Calculated properties

CuAu-I Ga0.5Al0.5As, point defect In_Ga, substitution level 1/8
functional: PBE
remark: doubtful: it includes the strain energy of another functional's geometry
substitution energy: 0.26 eV

CdI2-type magnesium bromide (space group P-3m1), ultrathin sheet, layer count 3
functional: PBE+D3(BJ)
mean distance to the nearest neighbour: 2.671 Å
height between the outermost atoms: 15.57 Å
mean spacing of the layers: 6.271 Å

potassium iodide, (001)-oriented slab, thickness ≈ 10 Å, Na substituted for the outermost K
functional: PBE+D3(BJ)
ionization energy: 6.14 eV

Al2B4N3P3 (space group Cm)
functional: PBEsol
mean distance from Al to its 2 nearest neighbours: 1.870 Å

Ca2GaSb (space group Amm2), (010) surface, 6.9 Å film
functional: PET-OMAD-S (machine-learned potential)
surface energy: 0.75 J/m2

Cu2SnS3 (space group Cc), (010) surface, 5.7 Å film
functional: LDA
remark: doubtful: it includes the strain energy of another functional's geometry
surface energy: 0.70 J/m2

CuNi2I6 (space group C2/m), ultrathin sheet, layer count 2
functional: r2SCAN+rVV10
remark: not the ground state; doubtful: it includes the strain energy of another functional's geometry
cleavage energy: 0.24 J/m2

HfZrTi2N4 (space group I-4m2), V substituting for Ti (site 2 of 2), 1 in 8
functional: LDA
remark: doubtful: it includes the strain energy of another functional's geometry
substitution energy: 1.83 eV

InGaAl2N4 (space group Pm)
functional: PBE
mean distance from Al to its 4 nearest neighbours: 1.930 Å

W2Mo2S3Se5 (space group P3m1), Cr substituting for W (site 2 of 2), 12.5% Cr
functional: rVV10
remark: doubtful
lattice constant a: 3.295 Å
lattice constant c: 25.72 Å
mean distance from the doped site to its 6 nearest neighbours: 2.440 Å
change in volume per atom: -0.458 %

(100)-oriented ordered Mg0.5Cd0.5Se surface (space group Pmn2_1), thickness t = 8.5 Å
functional: PBE
electron affinity: 3.95 eV

1T-tin diselenide (space group P-3m1), ultrathin sheet, layer count 2
functional: r2SCAN
electron affinity: 5.32 eV
lab value: SnSe2 (P-3m1): electron affinity = 5.18 eV (n-type)

cadmium chloride, neutral point defect V_Cl in a sheet, supercell of 36 atoms
functional: PBEsol
net spin moment of the cell: 1 μB
largest spin moment on one atom: 0.064 μB

In3Al3SbP2As3 (space group P31m)
functional: SevenNet-0 (machine-learned potential)
bulk modulus: 58 GPa

GeSb2Se2Te2 (space group Cm), ultrathin sheet, layer count 2
functional: PBE
remark: doubtful
work function: 5.55 eV

(111)-oriented L12 ScIn3 surface (space group Pm-3m), thickness t = 10.3 Å
functional: LDA
remark: doubtful
density of states within about 0.2 eV of the Fermi level: 0.552 states/eV per atom